Computed values

According to ωB97X-D3(BJ), gaseous In(SiH3)3⁺ (doublet, cation of: tris(silyl)indium) has a shortest In-Si distance (center to ligand) of 2.537 Å, a longest In-Si distance (center to ligand) of 2.679 Å, a smallest Si-In-Si angle of 78 degrees and a largest Si-In-Si angle of 147 degrees.